| Formula | Case | Functional | Remark | Result |
|---|---|---|---|---|
| amorphous multicomponent oxide with In, Ga and Zn cations in a mole ratio of 3:1:2 | O atom (bonded to 1 In, 1 Ga and 1 Zn; to 3 In and 1 Zn without the defect; 3.02 Å from the defect) at an O vacancy holding one H (charge -1; as H on metal; the missing O was bonded to 1 In and 3 Zn; nearest metals Zn at 1.7 Å, Zn at 1.9 Å, In at 2.0 Å, Zn at 2.1 Å and Zn at 3.3 Å) | r2SCAN meta-GGA | such values missed their lab check; a learned potential made the glass; it may ionize in a larger cell; metals trap two of the electrons, and in HSE06 such forms are almost never as stable as charge +1 | oxygen-17 quadrupolar coupling C_Q 3.80 MHz; electric field gradient asymmetry parameter 0.66 |
| amorphous multicomponent oxide with In, Ga and Zn cations in a mole ratio of 4:1:1 | O atom (bonded to 2 In and 1 Ga; 1.79 Å from the defect) at interstitial H (charge -1; as a hydroxyl; nearest metals In at 2.6 Å, In at 2.6 Å, In at 2.7 Å, Ga at 3.1 Å and In at 3.1 Å) | LAK on r2SCAN geometries | such values missed their lab check; a learned potential made the glass; metals trap two of the electrons, and in HSE06 such forms are almost never as stable as charge +1; includes a lasting rearrangement of the glass | oxygen-17 quadrupolar coupling C_Q -4.09 MHz |
| amorphous In-Ga oxide (In:Ga = 1:5) | O atom (bonded to 1 In and 2 Ga; 3.25 Å from the defect) at an O vacancy (charge 0; the missing O was bonded to 3 Ga; nearest metals Ga at 1.5 Å, Ga at 1.8 Å, Ga at 2.4 Å, Ga at 2.9 Å and In at 3.6 Å) | HSE06 on r2SCAN geometries | such values missed their lab check; a learned potential made the glass | oxygen-17 quadrupolar coupling C_Q 5.75 MHz |
| amorphous multicomponent oxide with In, Ga and Zn cations in a mole ratio of 2:3:1 | O atom (bonded to 2 In and 1 Ga at 1.83 to 2.18 Å), defect-free, quenched sample 5 | r2SCAN with semicore states | such values missed their lab check; a learned potential made the glass | oxygen-17 quadrupolar coupling C_Q 4.13 MHz |
| amorphous multicomponent oxide with In, Ga and Zn cations in a mole ratio of 3:2:1 | O atom (bonded to 3 In and 1 Zn; 3.19 Å from the defect) at an O vacancy holding one H (charge -1; as H on metal; the missing O was bonded to 1 In, 1 Ga and 1 Zn; nearest metals Zn at 1.9 Å, Ga at 1.9 Å, In at 2.2 Å, Ga at 3.2 Å and In at 3.7 Å) | r2SCAN meta-GGA | such values missed their lab check; a learned potential made the glass; metals trap two of the electrons, and in HSE06 such forms are almost never as stable as charge +1 | oxygen-17 quadrupolar coupling C_Q 2.53 MHz; electric field gradient asymmetry parameter 0.50 |
| amorphous indium-zinc oxide (5:1 In:Zn) | O atom (bonded to 4 In and 1 Zn; 3.44 Å from the defect) at an O vacancy holding one H (charge +1; as H on metal; the missing O was bonded to 2 In and 1 Zn; nearest metals Zn at 1.9 Å, In at 2.2 Å, In at 2.5 Å, Zn at 3.2 Å and In at 3.2 Å) | LAK on r2SCAN geometries | such values missed their lab check; a learned potential made the glass | oxygen-17 quadrupolar coupling C_Q -2.30 MHz |
| amorphous In2O3 | O atom (bonded to 4 In; 2.36 Å from the defect) at an O vacancy (charge 0; the missing O was bonded to 4 In; nearest metals In at 1.7 Å, In at 2.0 Å, In at 2.3 Å, In at 2.7 Å and In at 3.4 Å) | r2SCAN meta-GGA | such values missed their lab check; a learned potential made the glass | oxygen-17 quadrupolar coupling C_Q 1.54 MHz; electric field gradient asymmetry parameter 0.72 |
| amorphous In-Ga oxide (In:Ga = 3:1) | O atom (bonded to 4 In; 3.74 Å from the defect) at an O vacancy (charge 0; the missing O was bonded to 3 In; nearest metals In at 1.6 Å, In at 2.2 Å, In at 2.6 Å, In at 2.8 Å and Ga at 3.0 Å) | HSE06 on r2SCAN geometries | such values missed their lab check; a learned potential made the glass | oxygen-17 quadrupolar coupling C_Q 2.70 MHz |
| amorphous gallium-zinc oxide (1:2 Ga:Zn) | O atom (bonded to 1 Ga and 3 Zn; 3.27 Å from the defect) at interstitial H (charge -1; as a hydroxyl; nearest metals Zn at 2.2 Å, Zn at 2.4 Å, Zn at 2.5 Å, Zn at 2.6 Å and Zn at 2.7 Å) | LAK on r2SCAN geometries | such values missed their lab check; a learned potential made the glass; metals trap two of the electrons, and in HSE06 such forms are almost never as stable as charge +1; includes a lasting rearrangement of the glass | oxygen-17 quadrupolar coupling C_Q -2.16 MHz |
| amorphous indium-gallium oxide (2:1 In:Ga) | O atom (bonded to 3 In and 1 Ga at 1.89 to 2.49 Å), defect-free, quenched sample 7 | LAK on r2SCAN geometries | such values missed their lab check; a learned potential made the glass | oxygen-17 quadrupolar coupling C_Q -4.04 MHz |
| amorphous In-Ga-Zn oxide (In:Ga:Zn = 1:3:6) | O atom (bonded to 2 Ga and 1 Zn at 1.84 to 2.16 Å), defect-free, quenched sample 5 | LAK on r2SCAN geometries | such values missed their lab check; a learned potential made the glass; the sign means little, as η is near 1 | oxygen-17 quadrupolar coupling C_Q 4.19 MHz |
| amorphous gallium-zinc oxide (5:1 Ga:Zn) | O atom (bonded to 2 Ga and 1 Zn at 1.80 to 2.05 Å), defect-free, quenched sample 6 | LAK on r2SCAN geometries | such values missed their lab check; a learned potential made the glass; the sign means little, as η is near 1 | oxygen-17 quadrupolar coupling C_Q -5.13 MHz |
| amorphous multicomponent oxide with In, Ga and Zn cations in a mole ratio of 1:4:1 | O atom (bonded to 1 In and 2 Ga; to 1 In and 3 Ga without the defect; 3.19 Å from the defect) at an O vacancy (charge 0; the missing O was bonded to 1 In, 1 Ga and 1 Zn; nearest metals Ga at 1.5 Å, In at 1.6 Å, Zn at 2.2 Å, Ga at 3.3 Å and Ga at 3.6 Å) | HSE06 on r2SCAN geometries | such values missed their lab check; a learned potential made the glass | oxygen-17 quadrupolar coupling C_Q 3.70 MHz |
| amorphous gallium-zinc oxide (1:1 Ga:Zn) | O atom (bonded to 2 Ga and 1 Zn; 3.15 Å from the defect) at an O vacancy (charge +2; the missing O was bonded to 2 Ga and 1 Zn; nearest metals Zn at 1.6 Å, Ga at 2.2 Å, Ga at 2.6 Å, Zn at 3.2 Å and Ga at 3.3 Å) | r2SCAN meta-GGA | such values missed their lab check; a learned potential made the glass; includes a lasting rearrangement of the glass | oxygen-17 quadrupolar coupling C_Q 4.72 MHz; electric field gradient asymmetry parameter 0.42 |
| amorphous indium-zinc oxide (2:1 In:Zn) | O atom (bonded to 3 In and 1 Zn at 1.89 to 2.33 Å), defect-free, quenched sample 3 | LAK on r2SCAN geometries | such values missed their lab check; a learned potential made the glass | oxygen-17 quadrupolar coupling C_Q 1.38 MHz |
| amorphous indium-gallium oxide (1:2 In:Ga) | O atom (bonded to 1 In and 2 Ga at 1.80 to 2.22 Å), defect-free, quenched sample 8 | LAK on r2SCAN geometries | such values missed their lab check; a learned potential made the glass | oxygen-17 quadrupolar coupling C_Q 3.99 MHz |
| amorphous In-Zn oxide (In:Zn = 1:5) | O atom (bonded to 1 In and 3 Zn at 2.02 to 2.09 Å), defect-free, quenched sample 5 | r2SCAN with semicore states | such values missed their lab check; a learned potential made the glass | oxygen-17 quadrupolar coupling C_Q -2.94 MHz |
| amorphous multicomponent oxide with In, Ga and Zn cations in a mole ratio of 3:1:1 | O atom (bonded to 2 In and 2 Zn; 2.81 Å from the defect) at an O vacancy (charge 0; the missing O was bonded to 2 In and 2 Zn; nearest metals Zn at 1.4 Å, Zn at 1.5 Å, In at 2.4 Å, In at 2.6 Å and Zn at 3.6 Å) | HSE06 on r2SCAN geometries | such values missed their lab check; a learned potential made the glass | oxygen-17 quadrupolar coupling C_Q -3.16 MHz |
| amorphous In-Ga-Zn oxide (In:Ga:Zn = 1:3:2) | O atom (bonded to 2 In and 2 Ga; 2.86 Å from the defect) at interstitial H (charge +1; as a hydroxyl; nearest metals Ga at 2.5 Å, Ga at 2.5 Å, Ga at 3.3 Å, Zn at 3.4 Å and Ga at 3.5 Å) | HSE06 on r2SCAN geometries | such values missed their lab check; a learned potential made the glass | oxygen-17 quadrupolar coupling C_Q -1.90 MHz |
| a-InGaZnO4 (cooling rate 3 K/ps) | O atom (bonded to 2 In and 3 Zn; to 2 In and 2 Zn without the defect; 2.54 Å from the defect) at an O vacancy holding one H (charge -1; as H on metal; the missing O was bonded to 1 In, 1 Ga and 2 Zn; nearest metals Zn at 1.3 Å, Ga at 1.9 Å, Zn at 1.9 Å, In at 2.6 Å and Ga at 3.2 Å) | LAK on r2SCAN geometries | such values missed their lab check; a learned potential made the glass; it may ionize in a larger cell; metals trap two of the electrons, and in HSE06 such forms are almost never as stable as charge +1 | oxygen-17 quadrupolar coupling C_Q 0.64 MHz |
| amorphous Ga-Zn oxide (Ga:Zn = 2:1) | O atom (bonded to 1 Ga and 2 Zn; 3.69 Å from the defect) at an O vacancy (charge +2; the missing O was bonded to 3 Ga; nearest metals Ga at 2.7 Å, Ga at 2.7 Å, Ga at 3.3 Å, Zn at 3.3 Å and Ga at 3.3 Å) | r2SCAN meta-GGA | such values missed their lab check; a learned potential made the glass | oxygen-17 quadrupolar coupling C_Q 4.92 MHz; electric field gradient asymmetry parameter 0.83 |
| amorphous indium-zinc oxide (1:3 In:Zn) | O atom (bonded to 2 In and 2 Zn; 3.82 Å from the defect) at an O vacancy holding one H (charge -1; as H on metal; the missing O was bonded to 1 In and 3 Zn; nearest metals Zn at 1.5 Å, Zn at 1.9 Å, In at 2.2 Å, Zn at 2.7 Å and Zn at 2.9 Å) | r2SCAN meta-GGA | such values missed their lab check; a learned potential made the glass; it may ionize in a larger cell; metals trap two of the electrons, and in HSE06 such forms are almost never as stable as charge +1 | oxygen-17 quadrupolar coupling C_Q 1.48 MHz; electric field gradient asymmetry parameter 0.11 |
| amorphous In-Ga-Zn oxide (In:Ga:Zn = 1:1:2) | O atom (bonded to 1 In, 1 Ga and 1 Zn; 2.00 Å from the defect) at interstitial H (charge +1; as a hydroxyl; nearest metals Ga at 2.5 Å, In at 2.6 Å, In at 2.7 Å, Ga at 2.9 Å and Zn at 3.0 Å) | HSE06 on r2SCAN geometries | such values missed their lab check; a learned potential made the glass; the sign means little, as η is near 1 | oxygen-17 quadrupolar coupling C_Q 4.84 MHz |
| amorphous multicomponent oxide with In, Ga and Zn cations in a mole ratio of 1:2:1 | O atom (bonded to 1 In, 2 Ga and 1 Zn; 2.90 Å from the defect) at interstitial H (charge -1; as H on metal; nearest metals Ga at 1.5 Å, Ga at 2.6 Å, Ga at 2.8 Å, Ga at 3.4 Å and Zn at 3.4 Å) | HSE06 on r2SCAN geometries | such values missed their lab check; a learned potential made the glass; usually not the lowest form at this charge; includes a lasting rearrangement of the glass | oxygen-17 quadrupolar coupling C_Q 3.07 MHz |